When Au dopant replacing Si at the Frank partial bounding an intrinsic stacking fault in Si (Fd-3m, no. 227) (Burgers vector 1/3⟨111⟩, line along ⟨110⟩, fault plane (111), core structure: 5/7 ring, with every atom fourfold, one defect per 15.4 Å of line) is calculated with r²SCAN (remark: not checked against measurements), the charge transition level ε(0/-1) at the dislocation core, relative to the bulk VBM is 0.24 eV, the Fermi level above the bulk VBM at which the defect in the bulk changes between charge states +1 and 0 is 0.14 eV and the Fermi level above the bulk VBM at which the defect in the bulk changes between charge states 0 and -1 is 0.50 eV. We ran r²SCAN on substitutional Te on the Ge site at the 30° Shockley partial dislocation in Ge (Fd-3m, no. 227) (Burgers vector 1/6⟨112⟩, line along ⟨110⟩, glide plane (111), core structure: glide set, with its core atoms paired along the line, one defect per 16.1 Å of line) (remark: not checked against measurements) and found that its Fermi level above the bulk VBM at which the defect in the bulk changes between charge states +2 and +1 is 0.32 eV. We ran r²SCAN on O on Sb's site at the Sb core of the 90° Shockley partial in GaSb (F-43m) (Burgers vector 1/6⟨112⟩, line along ⟨110⟩, glide plane (111), core structure: glide set, with the double-period reconstruction, one defect per 17.3 Å of line) (remark: not checked against measurements) and found that its Fermi level above the bulk VBM at which the defect in the bulk changes between charge states +1 and -1 is 0.17 eV. When titanium on the gallium sublattice at the Ga-core 90° Shockley partial dislocation in GaAs (F-43m, no. 216) (Burgers vector 1/6⟨112⟩, line along ⟨110⟩, glide plane (111), core structure: glide set, with the double-period reconstruction, one defect per 16.0 Å of line) is calculated with r²SCAN (remark: not checked against measurements), the charge transition level ε(+1/0) at the dislocation core, relative to the bulk VBM is 0.50 eV and the Fermi level above the bulk VBM at which the defect in the bulk changes between charge states +1 and 0 is 0.37 eV.